[r2SCAN] Y4Co7Sn6 in Im-3m, cubic: formation energy from the elements = -0.3 eV per atom
[r2SCAN+rVV10] Tb2ErIn3Te6 in C2/m, monoclinic: formation energy from the elements = -1.1 eV per atom